compound, symmetry, case, functional, mean distance to the closest neighbouring atom [Å], shortest Ga nearest-neighbour distance [Å], longest center-to-vertex distance in the Ga coordination polyhedron [Å]
GaAl5P5As, Pmm2, shear strain of +2.25% between the [001] and [010] directions, DFT-HSE06, 2.371, 2.367, 2.388